First-principles data

Crystal	Space group	Theory	Bulk elastic modulus [GPa]
monoclinic Ta₅NbN₃	Cm, no. 8	MACE-MPA-0 (machine-learned potential)	298